Computed values

## tungstenite (tungsten disulfide) (P63/mmc, hexagonal), Re replacing W
DFT-HSE06 results
0–0 transition energy for hole capture starting from charge state 0: 1.03 eV
reorganization energy for hole capture by the q = 0 defect: 0.26 eV
mean phonon energy of the q → q + 1 hole-capture transition with q = 0: 21 meV
lower bound on the Huang–Rhys factor S for hole capture in charge state 0: 12.4
ΔE_b (classical, nonradiative hole capture, q = 0): 0.58 eV
vertical emission energy for radiative hole capture by the 0 state: 0.77 eV

## 3C-silicon carbide (F-43m, cubic), Sn replacing C
DFT-HSE06 results
ZPL position for electron capture by a center of charge +1: 1.30 eV
d_FC (electron capture, initial charge state +1): 0.39 eV
average vibrational quantum for electron capture by a centre of charge +1: 81 meV
lower bound on the Huang–Rhys factor S for electron capture in charge state +1: 4.8
classical energy barrier to non-radiative electron capture by the defect in charge state +1: 0.53 eV
E_em (radiative e⁻ capture, initial charge +1): 0.91 eV

## wurtzite GaN (P63mc), interstitial Cr
r2SCAN with HSE06 band edges results
remark: a lower state may be missing; an unsure finite-size correction
0–0 transition energy for hole capture starting from charge state +2: 1.63 eV
reorganization energy for hole capture by the q = +2 defect: 0.69 eV
mean phonon energy of the q → q + 1 hole-capture transition with q = +2: 67 meV
lower bound on the Huang–Rhys factor S for hole capture in charge state +2: 10.3
ΔE_b (classical, nonradiative hole capture, q = +2): 0.32 eV
free-to-bound emission linewidth at 300 K (hole capture in charge state +2): 0.55 eV

## α-arsenic triselenide, H replacing Se, on the 4e site with 2 As neighbours at a mean 2.41 Å
r2SCAN+rVV10 with HSE06 band edges results
remark: a charge may not be stable; this method missed its lab check on levels
0–0 transition energy for hole capture starting from charge state -1: 1.06 eV
reorganization energy for hole capture by the q = -1 defect: 0.50 eV
mean phonon energy of the q → q + 1 hole-capture transition with q = -1: 10 meV
lower bound on the Huang–Rhys factor S for hole capture in charge state -1: 48.6
ΔE_b (classical, nonradiative hole capture, q = -1): 0.16 eV
free-to-bound emission linewidth at 300 K (hole capture in charge state -1): 0.38 eV

## quartz (silica) (P3221, trigonal), S replacing O
r2SCAN with HSE06 band edges results
ZPL position for electron capture by a center of charge +1: 6.12 eV
d_FC (electron capture, initial charge state +1): 1.08 eV
average vibrational quantum for electron capture by a centre of charge +1: 86 meV
lower bound on the Huang–Rhys factor S for electron capture in charge state +1: 12.6
classical energy barrier to non-radiative electron capture by the defect in charge state +1: 5.88 eV
300 K emission peak width (FWHM) for capture of a CBM electron by the +1 charge state: 0.74 eV

## zinc-blende AlP (F-43m), interstitial Ta
DD-RSH-CAM results
remark: a lower state may be missing; this method missed its lab check on levels
0–0 transition energy for hole capture starting from charge state +1: 1.44 eV
reorganization energy for hole capture by the q = +1 defect: 0.19 eV
mean phonon energy of the q → q + 1 hole-capture transition with q = +1: 47 meV
lower bound on the Huang–Rhys factor S for hole capture in charge state +1: 4.0
ΔE_b (classical, nonradiative hole capture, q = +1): 2.11 eV
vertical emission energy for radiative hole capture by the +1 state: 1.25 eV

## PZT 50/50 (R3m, rhombohedral), Nb replacing Zr
r2SCAN with HSE06 band edges results
remark: a charge may not be stable; this method missed its lab check on levels
0–0 transition energy for hole capture starting from charge state 0: 3.34 eV
reorganization energy for hole capture by the q = 0 defect: 0.57 eV
mean phonon energy of the q → q + 1 hole-capture transition with q = 0: 56 meV
ΔE_b (classical, nonradiative hole capture, q = 0): 3.37 eV
free-to-bound emission linewidth at 300 K (hole capture in charge state 0): 0.47 eV

## cubic gallium phosphide, interstitial C
r2SCAN with HSE06 band edges results
remark: a lower state may be missing
ZPL position for electron capture by a center of charge +1: 1.32 eV
d_FC (electron capture, initial charge state +1): 0.79 eV
300 K emission peak width (FWHM) for capture of a CBM electron by the +1 charge state: 0.48 eV

## ordered Sc0.125Al0.875N (Cm, monoclinic), interstitial B, an ordered alloy
DD-RSH-CAM results
remark: a lower state may be missing; this method missed its lab check on levels
0–0 transition energy for hole capture starting from charge state +2: 3.06 eV
reorganization energy for hole capture by the q = +2 defect: 1.19 eV
mean phonon energy of the q → q + 1 hole-capture transition with q = +2: 93 meV
lower bound on the Huang–Rhys factor S for hole capture in charge state +2: 12.8
ΔE_b (classical, nonradiative hole capture, q = +2): 0.73 eV
vertical emission energy for radiative hole capture by the +2 state: 1.86 eV

## beta-silicon nitride, Ti replacing Si
DD-RSH-CAM results
remark: this method missed its lab check on levels
0–0 transition energy for hole capture starting from charge state -1: 3.99 eV
reorganization energy for hole capture by the q = -1 defect: 0.84 eV
mean phonon energy of the q → q + 1 hole-capture transition with q = -1: 110 meV
lower bound on the Huang–Rhys factor S for hole capture in charge state -1: 7.6
ΔE_b (classical, nonradiative hole capture, q = -1): 2.94 eV
vertical emission energy for radiative hole capture by the -1 state: 3.15 eV

## monoclinic gallium oxide, interstitial Ti
DFT-HSE06 results
remark: a lower state may be missing; this method missed its lab check on levels
0–0 transition energy for hole capture starting from charge state +3: 2.87 eV
reorganization energy for hole capture by the q = +3 defect: 1.43 eV
mean phonon energy of the q → q + 1 hole-capture transition with q = +3: 71 meV
ΔE_b (classical, nonradiative hole capture, q = +3): 0.37 eV
vertical emission energy for radiative hole capture by the +3 state: 1.44 eV
free-to-bound emission linewidth at 300 K (hole capture in charge state +3): 0.80 eV

## ferroelectric lithium tantalate (R3c, rhombohedral), interstitial Ti
DFT-HSE06 results
remark: a lower state may be missing; the guest may have taken a host atom's site; this method missed its lab check on levels
0–0 transition energy for hole capture starting from charge state +3: 3.67 eV
reorganization energy for hole capture by the q = +3 defect: 1.18 eV
mean phonon energy of the q → q + 1 hole-capture transition with q = +3: 74 meV
lower bound on the Huang–Rhys factor S for hole capture in charge state +3: 15.9
ΔE_b (classical, nonradiative hole capture, q = +3): 1.32 eV
vertical emission energy for radiative hole capture by the +3 state: 2.49 eV

## zircon-type hafnium silicate, B replacing Si
DFT-HSE06 results
remark: a charge may not be stable; not checked against measurements
ZPL position for electron capture by a center of charge 0: 6.05 eV
d_FC (electron capture, initial charge state 0): 1.49 eV
average vibrational quantum for electron capture by a centre of charge 0: 74 meV
lower bound on the Huang–Rhys factor S for electron capture in charge state 0: 20.2
classical energy barrier to non-radiative electron capture by the defect in charge state 0: 3.49 eV
E_em (radiative e⁻ capture, initial charge 0): 4.56 eV

## paratellurite (tellurium dioxide), P replacing Te
r2SCAN with HSE06 band edges results
remark: a charge may not be stable; this method missed its lab check on levels
0–0 transition energy for hole capture starting from charge state -1: 2.46 eV
reorganization energy for hole capture by the q = -1 defect: 0.78 eV
mean phonon energy of the q → q + 1 hole-capture transition with q = -1: 56 meV
ΔE_b (classical, nonradiative hole capture, q = -1): 0.92 eV
free-to-bound emission linewidth at 300 K (hole capture in charge state -1): 0.55 eV

## cristobalite-like GeSe2 (I-42d), Zr on Ge's site
r2SCAN+rVV10 with HSE06 band edges results
0–0 transition energy for hole capture starting from charge state -2: 1.56 eV
reorganization energy for hole capture by the q = -2 defect: 0.43 eV
mean phonon energy of the q → q + 1 hole-capture transition with q = -2: 17 meV
lower bound on the Huang–Rhys factor S for hole capture in charge state -2: 25.8
ΔE_b (classical, nonradiative hole capture, q = -2): 0.74 eV
free-to-bound emission linewidth at 300 K (hole capture in charge state -2): 0.36 eV

## trigonal yttrium oxyfluoride, interstitial Ti
DFT-HSE06 results
remark: a lower state may be missing; a charge may not be stable; this method missed its lab check on levels
ZPL position for electron capture by a center of charge +3: 4.32 eV
d_FC (electron capture, initial charge state +3): 1.23 eV
average vibrational quantum for electron capture by a centre of charge +3: 61 meV
lower bound on the Huang–Rhys factor S for electron capture in charge state +3: 20.2
classical energy barrier to non-radiative electron capture by the defect in charge state +3: 1.95 eV
E_em (radiative e⁻ capture, initial charge +3): 3.09 eV

## alpha-germanium telluride (R3m, rhombohedral), Al replacing Ge
DD-RSH-CAM results
remark: a charge may not be stable; this method missed its lab check on levels
ZPL position for electron capture by a center of charge 0: 0.31 eV
d_FC (electron capture, initial charge state 0): 0.08 eV
E_em (radiative e⁻ capture, initial charge 0): 0.23 eV
300 K emission peak width (FWHM) for capture of a CBM electron by the 0 charge state: 0.15 eV

## MgO (Fm-3m), K on Mg's site
DD-RSH-CAM results
remark: this method missed its lab check on levels
ZPL position for electron capture by a center of charge 0: 6.50 eV
d_FC (electron capture, initial charge state 0): 1.46 eV
average vibrational quantum for electron capture by a centre of charge 0: 68 meV
lower bound on the Huang–Rhys factor S for electron capture in charge state 0: 21.6
classical energy barrier to non-radiative electron capture by the defect in charge state 0: 4.35 eV
E_em (radiative e⁻ capture, initial charge 0): 5.04 eV

## zinc-blende ZnSe (F-43m), interstitial Fe
DD-RSH-CAM results
remark: a lower state may be missing; this method missed its lab check on levels
0–0 transition energy for hole capture starting from charge state +1: 2.14 eV
reorganization energy for hole capture by the q = +1 defect: 0.45 eV
vertical emission energy for radiative hole capture by the +1 state: 1.70 eV
free-to-bound emission linewidth at 300 K (hole capture in charge state +1): 0.37 eV

## zinc blende boron phosphide, H replacing P
r2SCAN with HSE06 band edges results
ZPL position for electron capture by a center of charge +1: 1.26 eV
d_FC (electron capture, initial charge state +1): 0.11 eV
average vibrational quantum for electron capture by a centre of charge +1: 123 meV
classical energy barrier to non-radiative electron capture by the defect in charge state +1: 2.90 eV
300 K emission peak width (FWHM) for capture of a CBM electron by the +1 charge state: 0.28 eV

## trigonal lithium niobate, interstitial Zn
DD-RSH-CAM results
remark: a lower state may be missing; the guest may have taken a host atom's site; this method missed its lab check on levels
0–0 transition energy for hole capture starting from charge state +1: 5.25 eV
reorganization energy for hole capture by the q = +1 defect: 1.02 eV
mean phonon energy of the q → q + 1 hole-capture transition with q = +1: 87 meV
lower bound on the Huang–Rhys factor S for hole capture in charge state +1: 11.7
ΔE_b (classical, nonradiative hole capture, q = +1): 4.36 eV
vertical emission energy for radiative hole capture by the +1 state: 4.22 eV

## sinoite (disilicon dinitride oxide), H replacing O
r2SCAN with HSE06 band edges results
remark: the carriers may be the host's own; this method missed its lab check on levels
0–0 transition energy for hole capture starting from charge state -1: 3.62 eV
reorganization energy for hole capture by the q = -1 defect: 1.82 eV
free-to-bound emission linewidth at 300 K (hole capture in charge state -1): 0.85 eV

## bixbyite indium oxide (Ia-3, cubic), La replacing In, on the 24d site with 6 O neighbours at a mean 2.19 Å
r2SCAN with HSE06 band edges + a polaron self-interaction correction results
remark: a charge may not be stable
ZPL position for electron capture by a center of charge +1: 2.10 eV
d_FC (electron capture, initial charge state +1): 0.74 eV
average vibrational quantum for electron capture by a centre of charge +1: 48 meV
lower bound on the Huang–Rhys factor S for electron capture in charge state +1: 15.3
classical energy barrier to non-radiative electron capture by the defect in charge state +1: 0.63 eV
300 K emission peak width (FWHM) for capture of a CBM electron by the +1 charge state: 0.52 eV

## YAl3N4 (Cm, monoclinic), B replacing Y, an ordered alloy
DD-RSH-CAM results
remark: a charge may not be stable
ZPL position for electron capture by a center of charge +1: 2.73 eV
d_FC (electron capture, initial charge state +1): 0.84 eV
average vibrational quantum for electron capture by a centre of charge +1: 70 meV
lower bound on the Huang–Rhys factor S for electron capture in charge state +1: 12.0
classical energy barrier to non-radiative electron capture by the defect in charge state +1: 1.06 eV
E_em (radiative e⁻ capture, initial charge +1): 1.89 eV

## ordered Ga0.125Al0.875N (Cm, monoclinic), interstitial W, an ordered alloy
DD-RSH-CAM results
remark: a lower state may be missing; this method missed its lab check on levels
ZPL position for electron capture by a center of charge +3: 3.20 eV
d_FC (electron capture, initial charge state +3): 0.72 eV
average vibrational quantum for electron capture by a centre of charge +3: 75 meV
classical energy barrier to non-radiative electron capture by the defect in charge state +3: 2.13 eV
E_em (radiative e⁻ capture, initial charge +3): 2.48 eV
300 K emission peak width (FWHM) for capture of a CBM electron by the +3 charge state: 0.58 eV

## hafnium oxide (Pca21, orthorhombic), Ta replacing Hf
DD-RSH-CAM results
remark: this method missed its lab check on levels
0–0 transition energy for hole capture starting from charge state 0: 5.31 eV
reorganization energy for hole capture by the q = 0 defect: 0.98 eV
mean phonon energy of the q → q + 1 hole-capture transition with q = 0: 79 meV
lower bound on the Huang–Rhys factor S for hole capture in charge state 0: 12.5
ΔE_b (classical, nonradiative hole capture, q = 0): 4.78 eV
vertical emission energy for radiative hole capture by the 0 state: 4.33 eV

## zinc blende gallium arsenide (F-43m, cubic), O replacing As
DD-RSH-CAM results
remark: a charge may not be stable; this method missed its lab check on levels
0–0 transition energy for hole capture starting from charge state 0: 0.94 eV
reorganization energy for hole capture by the q = 0 defect: 0.40 eV
mean phonon energy of the q → q + 1 hole-capture transition with q = 0: 20 meV
lower bound on the Huang–Rhys factor S for hole capture in charge state 0: 19.8
ΔE_b (classical, nonradiative hole capture, q = 0): 0.18 eV
vertical emission energy for radiative hole capture by the 0 state: 0.54 eV

## anatase titanium dioxide, Ru replacing Ti
r2SCAN with HSE06 band edges results
0–0 transition energy for hole capture starting from charge state 0: 2.44 eV
reorganization energy for hole capture by the q = 0 defect: 0.62 eV
mean phonon energy of the q → q + 1 hole-capture transition with q = 0: 90 meV
lower bound on the Huang–Rhys factor S for hole capture in charge state 0: 6.9
ΔE_b (classical, nonradiative hole capture, q = 0): 1.33 eV
free-to-bound emission linewidth at 300 K (hole capture in charge state 0): 0.58 eV

## hexagonal boron nitride, Pb replacing B
DFT-HSE06 results
remark: this method missed its lab check on levels
ZPL position for electron capture by a center of charge 0: 3.38 eV
d_FC (electron capture, initial charge state 0): 0.60 eV
average vibrational quantum for electron capture by a centre of charge 0: 97 meV
classical energy barrier to non-radiative electron capture by the defect in charge state 0: 3.21 eV
E_em (radiative e⁻ capture, initial charge 0): 2.78 eV
300 K emission peak width (FWHM) for capture of a CBM electron by the 0 charge state: 0.58 eV

## wurtzite beryllium oxide, Si replacing O
DFT-HSE06 results
0–0 transition energy for hole capture starting from charge state 0: 4.84 eV
reorganization energy for hole capture by the q = 0 defect: 1.13 eV
mean phonon energy of the q → q + 1 hole-capture transition with q = 0: 105 meV
lower bound on the Huang–Rhys factor S for hole capture in charge state 0: 10.8
ΔE_b (classical, nonradiative hole capture, q = 0): 3.07 eV
vertical emission energy for radiative hole capture by the 0 state: 3.72 eV

## sphalerite zinc telluride, W replacing Zn
r2SCAN+rVV10 with HSE06 band edges results
ZPL position for electron capture by a center of charge +2: 1.69 eV
d_FC (electron capture, initial charge state +2): 0.23 eV
average vibrational quantum for electron capture by a centre of charge +2: 15 meV
lower bound on the Huang–Rhys factor S for electron capture in charge state +2: 15.1
classical energy barrier to non-radiative electron capture by the defect in charge state +2: 2.29 eV
300 K emission peak width (FWHM) for capture of a CBM electron by the +2 charge state: 0.26 eV

## ordered Hf0.5Zr0.5O2 (P-1, triclinic), B replacing Zr, an ordered alloy
r2SCAN with HSE06 band edges + a polaron self-interaction correction results
remark: this method missed its lab check on levels
ZPL position for electron capture by a center of charge 0: 4.30 eV
d_FC (electron capture, initial charge state 0): 1.25 eV
average vibrational quantum for electron capture by a centre of charge 0: 59 meV
lower bound on the Huang–Rhys factor S for electron capture in charge state 0: 21.1
classical energy barrier to non-radiative electron capture by the defect in charge state 0: 1.87 eV
300 K emission peak width (FWHM) for capture of a CBM electron by the 0 charge state: 0.71 eV